| crystal | space group | system | theory | remark | result |
|---|---|---|---|---|---|
| CaZrP2 | R-3m | Sc substituting for Zr, 1 in 7 | DFT (r2SCAN) | - | density of states within about 0.4 eV of the Fermi level 0.179 states/eV per atom |
| CoPd7 | Fm-3m, cubic | - | DFT-PBEsol | - | density of states within about 0.4 eV of the Fermi level 1.455 states/eV per atom; spin polarisation near the Fermi level -40.24 %; largest spin moment on one atom 2.193 μB |
| Ba2Mg3Al | R-3m, rhombohedral | Sn substitutional on Al, 1 of 4 replaced | DFT-PBEsol | - | density of states within about 0.4 eV of the Fermi level 0.781 states/eV per atom |
| ScZn2 | P-62m | neutral Sc vacancy, 27-atom cell | DFT-PBEsol | - | density of states within about 0.4 eV of the Fermi level 0.633 states/eV per atom |
| BaPd6Ge4 | P-6m2, hexagonal | In substitutional on Ge (9-fold site), 1 of 12 replaced | DFT (r2SCAN) | - | density of states within about 0.4 eV of the Fermi level 0.393 states/eV per atom |
| PtTe | R-3m | Se substituting for Te, 1 in 26 | HISS | - | density of states within about 0.4 eV of the Fermi level 0.347 states/eV per atom |
| TaMoS3Se | P3m1 | Bi substituting for Se (next to 3 Ta), 1 in 6 | r2SCAN+D3(BJ) | - | density of states within about 0.4 eV of the Fermi level 0.330 states/eV per atom |
| Zr2MoRh | Fm-3m, cubic | neutral antisite Zr on the Rh sublattice, 32-atom simulation cell | DFT-PBEsol | doubtful | density of states within about 0.4 eV of the Fermi level 0.704 states/eV per atom |
| ZrMo3S8 | Imm2, orthorhombic | Cl substitutional on S (site 2 of 4), 1 of 16 replaced | rVV10 | - | density of states within about 0.4 eV of the Fermi level 0.281 states/eV per atom |
| Zr4Mo4CN7 | Pm, monoclinic | - | r2SCAN+rVV10 | - | density of states within about 0.4 eV of the Fermi level 0.389 states/eV per atom |
| TaS2 | R-3m | Al substituting for Ta, 1 in 8 | DFT (LDA) | - | density of states within about 0.4 eV of the Fermi level 0.399 states/eV per atom |
| AuAg14Bi | Amm2, orthorhombic | - | DFT (r2SCAN) | - | density of states within about 0.4 eV of the Fermi level 0.286 states/eV per atom |
| Nb2WReSe8 | Pmm2, orthorhombic | neutral antisite Re on the Nb sublattice (site 2 of 2), 24-atom simulation cell | r2SCAN+rVV10 | doubtful | density of states within about 0.4 eV of the Fermi level 0.288 states/eV per atom; spin polarisation near the Fermi level 5.31 %; net spin moment of the cell 1.264 μB |
| CrIr8 | I4/mmm, tetragonal | Zn substitutional on Ir (next to 1 Cr and 11 Ir), 1 of 24 replaced | DFT-PBEsol | - | density of states within about 0.4 eV of the Fermi level 0.893 states/eV per atom |
| IrRh | R-3m | neutral Rh vacancy, 32-atom cell | HISS | - | density of states within about 0.4 eV of the Fermi level 0.700 states/eV per atom |
| CaAuAs | P31m, trigonal | S substitutional on As (next to 3 Au and 6 Ca), 1 of 9 replaced | DFT-PBEsol | - | density of states within about 0.4 eV of the Fermi level 0.194 states/eV per atom |
| TiAgCu4 | F-43m | - | optB86b-vdW | - | density of states within about 0.4 eV of the Fermi level 0.625 states/eV per atom |
| Fe3O4 | I4_1/amd, tetragonal | Sb substitutional on Fe (6-fold site), 1 of 12 replaced | DFT-PBEsol | doubtful: the cells may be in different spin or electronic states, so their differences needn't come from the stated change | density of states within about 0.4 eV of the Fermi level 0.789 states/eV per atom; spin polarisation near the Fermi level -57.28 %; net spin moment of the cell 48.98 μB; largest spin moment on one atom 3.788 μB |
| Hf2CrSi2 | P4/mbm, tetragonal | - | WC | - | density of states within about 0.4 eV of the Fermi level 0.554 states/eV per atom |
| MnHfAs2 | P-3m1, trigonal | Sb substitutional on As (next to 3 Hf and 3 Mn), 1 of 16 replaced | optPBE-vdW | - | density of states within about 0.4 eV of the Fermi level 0.457 states/eV per atom; spin polarisation near the Fermi level -14.16 %; net spin moment of the cell 29.66 μB; largest spin moment on one atom 3.642 μB |
| Ba2Hg | I4/mmm, tetragonal | - | N12 | - | density of states within about 0.4 eV of the Fermi level 0.995 states/eV per atom |
| YbCoIn5 | P4/mmm, tetragonal | Pb substitutional on In (12-fold site), 1 of 20 replaced | DFT (r2SCAN) | doubtful: the average over energy may be far from the value at the Fermi level itself, and can even change the other way | density of states within about 0.4 eV of the Fermi level 1.277 states/eV per atom |
| ikunolite (Bi4S3) | R-3m | Te substituting for S (6-fold site), 1 in 12 | HSE06+D3(BJ) | - | density of states within about 0.4 eV of the Fermi level 0.145 states/eV per atom |
| Sc6As2S | C2/m | - | hybrid DFT (HSE06) | - | density of states within about 0.4 eV of the Fermi level 0.608 states/eV per atom |
| ZnAl | P4/nmm, tetragonal | neutral antisite Zn on the Al sublattice, 32-atom simulation cell | HLE17 | doubtful | density of states within about 0.4 eV of the Fermi level 0.357 states/eV per atom |
| Nb5CrCN5 | Pm, monoclinic | Ti substitutional on Nb (site 2 of 5), 1 of 10 replaced | DFT-PBEsol | not the ground state | density of states within about 0.4 eV of the Fermi level 0.445 states/eV per atom; spin polarisation near the Fermi level 7.82 %; net spin moment of the cell 5.367 μB; largest spin moment on one atom 2.401 μB |
| Ag2Sn | P-62m, hexagonal | - | DFT (LDA) | - | density of states within about 0.4 eV of the Fermi level 0.311 states/eV per atom |
| Sc3Cu2Ga9 | Immm, orthorhombic | neutral Cu-site vacancy, 42-atom simulation cell | DFT-PBEsol | - | density of states within about 0.4 eV of the Fermi level 0.355 states/eV per atom |
| TiNbMo6 | P4/mmm, tetragonal | neutral antisite Ti on the Nb sublattice, 32-atom simulation cell | DFT (r2SCAN) | - | density of states within about 0.4 eV of the Fermi level 0.664 states/eV per atom |
| cubic perovskite BaNbO3 | - | Cd substitutional on Nb, 1 of 8 replaced | AM05 | - | density of states within about 0.4 eV of the Fermi level 0.280 states/eV per atom |
| Ta4Se3S3 | Pm, monoclinic | - | HISS+SOC | - | density of states within about 0.4 eV of the Fermi level 0.268 states/eV per atom |
| LaAu3In4 | P4/mmm, tetragonal | Cd substitutional on Au (5-fold site), 1 of 12 replaced | DFT (r2SCAN) | - | density of states within about 0.4 eV of the Fermi level 0.405 states/eV per atom |